DFT results

HSE06 run on hexagonal gallium mononitride, N-site P paired with Ga-site Ca, net spin 0 μB at charge +1 and 1 μB at charge 0, in a metastable form at charge 0 (remark: a lower electronic state was found; the carrier changes its orbital on the way; one vibration describes it poorly; from an extrapolated curve; such barriers missed their lab check, and real ones can be far lower) finished: classical capture barrier from the configuration-coordinate curves (electron capture at charge +1) = 0.04 eV
DD-r2SCAN run on c-elemental silicon, interstitial N atom paired with Bi at a substitutional site, net spin 1 μB at charge +1 and 0 μB at charge 0 (remark: from an extrapolated curve; such barriers missed their lab check, and real ones can be far lower) finished: classical capture barrier from the configuration-coordinate curves (hole capture at charge 0) = 0.00 eV
r2SCAN run on monoclinic hafnium(IV) oxide, Hf-site La paired with O-site C, on the O site with 4 Hf neighbours at a mean 2.20 Å, net spin 1 μB at charge -2 and 0 μB at charge -3, in a metastable form at charge -3 (remark: the pair isn't bound at some charges; such barriers missed their lab check, and real ones can be far lower) finished: classical capture barrier from the configuration-coordinate curves (electron capture at charge -2) = 0.08 eV, Marcus capture barrier (electron capture at charge -2) = 0.07 eV
HISS run on sapphire (aluminum(III) oxide), interstitial Fe atom, net spin 1 μB at charge -1 and 2 μB at charge -2 (remark: one charge is never the lowest (negative U); the spin is unsure; a lower electronic state was found; the carrier changes its orbital on the way; one vibration describes it poorly; such barriers missed their lab check, and real ones can be far lower) finished: classical capture barrier from the configuration-coordinate curves (electron capture at charge -1) = 0.37 eV
DD-r2SCAN run on rutile tin(IV) oxide (space group P4₂/mnm, tetragonal), O-site N, net spin 0 μB at charge +5 and 1 μB at charge +4 (remark: it has rearranged away from the named sites; the same atoms are lower as another defect; an unsure charge correction; from an extrapolated curve; such barriers missed their lab check, and real ones can be far lower) finished: classical capture barrier from the configuration-coordinate curves (electron capture at charge +5) = 0.42 eV
HISS run on 4H-carborundum, interstitial H atom paired with C-site P, on the quasi-cubic site of C, net spin 1 μB at charge +1 and 0 μB at charge 0, in a metastable form at charge +1 (remark: one charge is never the lowest (negative U); such barriers missed their lab check, and real ones can be far lower) finished: classical capture barrier from the configuration-coordinate curves (electron capture at charge +1) = 1.28 eV, Marcus capture barrier (electron capture at charge +1) = 1.83 eV, classical capture barrier from the configuration-coordinate curves (hole capture at charge 0) = 0.00 eV, Marcus capture barrier (hole capture at charge 0) = 0.00 eV